Computed values

- Y2ScInN4 in Cm, (010) surface, 5.1 Å film: PBE work function φ 3.84 eV
- (11$\bar{2}$0) CdNiO$_{2}$ surface in P3m1, No. 156, 8.1 Å slab: PBE work function φ 4.13 eV
- CoNiCu in Imm2, (010) surface, 3.5 Å film: PBE work function φ 4.49 eV
- TiS$_{2}$ in P$\bar{3}$m1, No. 164, sheet, 3 layers thick: LDA work function φ 6.10 eV